Simulation summary

* (001) IrPTe surface (P2<sub>1</sub>3), 6.0 Å film: HISS theoretical E<sub>g</sub> (direct) 1.203 eV
* Al<sub>2</sub>GeSe (I-42d): HSE06 theoretical E<sub>g</sub> (direct) 2.025 eV